crystal	system	theory	remark	molecular adsorption energy (negative if bound) [eV]
W(110) with a (2×1) array of threefold-coordinated O adatoms at a coverage of 0.5 ML	tetrakis(dimethylamido)hafnium adsorbed on a full inhibitor layer of butanethiol (bound by BuSH → C4H9S* + ½ H2; 5.3 per nm²), less one molecule per cell,, 1.70 nm² supercell	optB88-vdW//r²SCAN+rVV10	not checked against measurements; the reference layer relaxed to a lower form	-0.84
bare Cu(100) surface	MoCl5 adsorbed on a full inhibitor layer of aniline (bound by aniline → C6H6N* + ½ H2; 3.9 per nm²), 1.01 nm² supercell	r²SCAN+rVV10	not checked against measurements; it binds more strongly between the inhibitors; the adsorbed precursor is ionized, so this holds only at about one per cell	-1.28
bare amorphous HfO2	tetrakis(dimethylamido)hafnium adsorbed on a full inhibitor layer of aniline (bound by aniline → C6H6N* + H*; 1.7 per nm²), less one molecule per cell,, 1.19 nm² cell	rev-vdW-DF2//r²SCAN+rVV10	not checked against measurements; one patch of a glass that a learned potential made; the reference layer relaxed to a lower form	-2.56
amorphous SiO$_{2}$ surface with an OH density of 4.1 nm⁻²	bis(ethylcyclopentadienyl)ruthenium adsorbed on a full inhibitor layer of phenol (bound by phenol + OH* → C6H5O* + H2O; 4.1 per nm²), less one molecule per cell,, 1.45 nm² supercell	ωB97M-V//r²SCAN+rVV10	not checked against measurements; one patch of a glass that a learned potential made; the slab has a lower form	-1.08
TiN(111), with a full layer of O in the places of the next N, and H on one O in three, carrying the product of O-H* + Ru(tmm)(CO)3 → O-Ru(CO)3(tmm·H)*	H2 adsorbed, 0.93 nm² supercell	r²SCAN+rVV10	not checked against measurements; the precursor's own reaction is doubtful; the reference surface relaxed to a lower form	-0.10
non-crystalline Al$_{2}$O$_{3}$ with an areal fluorine density of 7.2 atoms nm⁻²	bis(cyclopentadienyl)ruthenium adsorbed, 1.11 nm² supercell	ωB97M-V//r²SCAN+rVV10	not checked against measurements; one patch of a glass that a learned potential made; the slab has a lower form	-1.06
bare Ru(0001)	triisobutylaluminium adsorbed on a full inhibitor layer of butanethiol (bound by BuSH → C4H9S* + ½ H2; 5.7 per nm²), less one molecule per cell,, 1.57 nm² cell	r²SCAN+rVV10	not checked against measurements	-0.79
hydroxylated rutile-type SnO$_{2}$(110) with 4.7 μ1-OH and 4.7 μ2-OH per nm²	bis(ethylcyclopentadienyl)ruthenium adsorbed, 1.29 nm² supercell	r²SCAN+rVV10	not checked against measurements; an electron probably moves on adsorption; sensitive to the slab's thickness	-0.90
Mo(110) with a (2×1) array of threefold-coordinated O adatoms at a coverage of 0.5 ML	tetrakis(dimethylamido)hafnium adsorbed on a full inhibitor layer of aniline (bound by aniline → C6H6N* + ½ H2; 3.9 per nm²), 1.82 nm² supercell	r²SCAN+rVV10	not checked against measurements	-0.81
a-Si$_{3}$N$_{4}$ slab terminated by NH$_{2}$ (4.3 nm⁻²) and NH (4.3 nm⁻²)	bis(ethylcyclopentadienyl)ruthenium adsorbed on a full inhibitor layer of (3-aminopropyl)triethoxysilane (bound by APTES → SiC9H22NO3* + H*; 1.7 per nm²), less one molecule per cell,, 1.16 nm² supercell	ωB97M-V//r²SCAN+rVV10	not checked against measurements; one patch of a glass that a learned potential made; the slab has a lower form	-1.38